Computed values

DFT-r2SCAN run on cubic In2O3, Zn_In–N_O pair, charge +1, C1 symmetry, atom: the defect's N, with 1 O, 1 Zn and 2 In as neighbours finished: largest eigenvalue of the on-site force-constant matrix (all other atoms held fixed) = 29.2 eV/Å², intermediate principal value of the onsite force-constant tensor Φii (all other atoms clamped) = 8.96 eV/Å², on-site IFC (softest axis, other atoms fixed) = 6.14 eV/Å²
harmonic transition-state theory on rev-vdW-DF2 run on reaction Al(CH3CH(CH2)CH3)(EtCp)* → Al(EtCp)* + CH3CH(CH2)CH3* on Al/Co-terminated CoAl(110) (remark: this method missed its lab check on barriers; the program warned about an electronic state) finished: log10 kf(200 °C) in s⁻¹ = 3.0, log10 kf(300 °C) in s⁻¹ = 4.5, log10 kf(400 °C) in s⁻¹ = 5.6